## magnesium titanium tantalum nitride (Mg₂TiTaN₄) [P2/m, monoclinic]
SevenNet-0 (machine-learned potential) results
bulk modulus: 180 GPa

## gold vanadium telluride (Au₃VTe₄) [P-43m, cubic]
DFT (PBEsol) results
remark: doubtful
mean electronic relative permittivity: 13.30
long-wavelength refractive index (mean over directions): 3.648

## zirconium tantalum tin sulfide (ZrTaSnS₆) [P3m1, trigonal], pressurized to 2 GPa
r2SCAN+D3(BJ) results
lowest optical phonon at the zone centre (negative if imaginary): 30.23 cm⁻¹

## Co-In compound CoIn [Pm-3m, cubic]
MACE-MPA-0 (machine-learned potential) results
volume: 15.3 Å³ per atom